Calculated properties

hydroxylated (-111) surface of monoclinic ZrO2 with 4.5 bridging OH groups per nm², surface Zr atom (bonded to 6 O, and to N of the adsorbate; 1.5 Å below the adsorbate-free surface's top heavy atom) beside the adsorbed product of the step O-Hf(NMe2)3* + H2O → O-Hf(NMe2)2(OH)* + HNMe2 (earlier: Hf(NMe2)4 binds at O-H and loses NMe2 as HNMe2), coverage 0.75 per nm² | HSE06 ΔSCF on r2SCAN+rVV10 geometries (remark: its lab check passed, but had no case like this; the product may have lower forms; less sure for a transition metal in a compound) | XPS chemical shift of Zr 3d5/2 from the substrate component -0.06 eV